We ran LAK on La_Hf in the TiN(001)/m-HfO2(010)/TiN(001) stack with 7.5 excess O per nm² (monoclinic HfO2 region, 8.5 Å away from the last atomic plane of the electrode at interface 1, bonded to 7×O, 9.4×10¹³ cm⁻²) (remark: one site in one model; not checked against measurements) and found that its energy of formation with respect to double hexagonal close-packed lanthanum and hexagonal close-packed hafnium, with the Fermi level set by the electrode is 2.21 eV.

When F_i in a-HfO2/a-SiO2 between TiN(001) electrodes (+1.7 O/nm²) (2.6 Å inside the electrode from interface 1 (with the amorphous HfO2), 8.6×10¹³ per cm²) is calculated with LAK (remark: one site in one model; not checked against measurements), the defect formation energy at the electrode Fermi level, referenced to F2 molecules is 1.75 eV.